rhombohedral intermetallic Co2PtCu (#166) by r²SCAN -> volume 12.2 Å³ per atom